* CoRu2Ni2Si10 [Imm2]: optB88-vdW (remark: doubtful: it includes the strain energy of another functional's geometry) energy relative to the composition-weighted average of Co3Ni2Si10 and Ru3Ni2Si10 in their Immm forms 2.352 meV per atom